{"compound": "α-CsCl", "space_group": "Pm-3m", "method": "PBE", "static dielectric constant": 10.3, "experiment": "static permittivity 7.2 (table mostly at 300 K)"}
{"compound": "rhombohedral sodium azide", "method": "PBEsol", "static dielectric constant": 4.6, "experiment": "static permittivity 6.4"}
{"compound": "LuNbO4", "space_group": "I41/amd", "method": "PBEsol", "static dielectric constant": 14.8, "experiment": "LuNbO4 (C2/c): static permittivity 17.4 (ceramic, microwave frequency (GHz))"}
{"compound": "NaLi3Br4", "space_group": "Pm-3m", "method": "PBE", "static dielectric constant": 37.8}
{"compound": "Fe3Nb4RuSb4", "space_group": "P-43m", "method": "PBEsol", "remark": "doubtful", "static dielectric constant": 41.7}
{"compound": "InYAl2N4", "space_group": "I-4", "method": "PBEsol", "static dielectric constant": 11.4}
{"compound": "Li2NaS6Y3", "space_group": "C2/m", "method": "PBEsol", "static dielectric constant": 17.7}
{"compound": "Al3AsP2", "space_group": "I-4m2", "method": "PBEsol", "static dielectric constant": 10.9}
{"compound": "2H-silicon carbide", "space_group": "P63mc", "system": "(0001) in-plane biaxial strain of +3%", "method": "PBE", "static dielectric constant": 10.9, "experiment": "unstrained SiC (α, P63mc): static permittivity 9.7 (static (0 Hz))"}
{"compound": "BGaP2", "space_group": "P3m1", "method": "PBEsol", "remark": "doubtful", "static dielectric constant": 11.2}
{"compound": "ScGaAl2N4", "space_group": "I-4", "method": "PBEsol", "static dielectric constant": 10.5}
{"compound": "ordered Sr1.5Ca0.5ZnN2", "space_group": "Amm2", "method": "PBEsol", "remark": "doubtful", "static dielectric constant": 22.6}